Simulation summary

r²SCAN predicts that Mg₂HfZrN₄ in P2/m (600 K) has a lattice thermal conductivity along the a axis of 4.5 W m-1 K-1, a lattice contribution to the b-axis thermal conductivity of 6.9 W m-1 K-1 and a c-axis lattice thermal conductivity of 6.1 W m-1 K-1.
r2SCAN+rVV10 and r2SCAN gives Mg₂In₂SeS₄ in P-3m1 a frequency of the most intense IR-active phonon of 246 cm^-1, an intensity of the strongest infrared line of 1749 km/mol, a summed IR intensity ΣI_IR of 3188 km/mol and a frequency of the highest polar LO mode of 405 cm^-1.